Formula	Symmetry	Theory	Mean distance from Ba to its 9 nearest neighbours [Å]
Ba5SrTi4O14 (barium strontium titanium oxide)	Amm2, #38	HSE06 hybrid DFT	2.791